Rb2PtC2 (P-3m1), (10-10) surface
functional: r2SCAN
surface energy: 0.2 J/m2

Ba2SrWO6 (C2/m), (11-1) surface
functional: r2SCAN
surface energy: 0.9 J/m2

sodium cadmium phosphide (NaCd4P3) (R-3m, #166), (10-11)-oriented surface
functional: r2SCAN+rVV10
surface energy: 0.7 J/m2

scandium zirconium oxide (Sc4ZrO) (R-3m, #166), (0001)-oriented surface
functional: r2SCAN
surface energy: 1.4 J/m2

tetragonal zircon BiVO4(310) slab
functional: r2SCAN
surface energy: 0.5 J/m2

Cs2GeSe3 (C2/m), (001) surface
functional: r2SCAN+rVV10
surface energy: 0.2 J/m2

V5Ge3C(11-20) slab (P6_3/mcm, #193)
functional: r2SCAN
surface energy: 1.9 J/m2

LaPO4 (P21/c), (031) surface
functional: r2SCAN
remark: perhaps lowered by a distortion
surface energy: 0.7 J/m2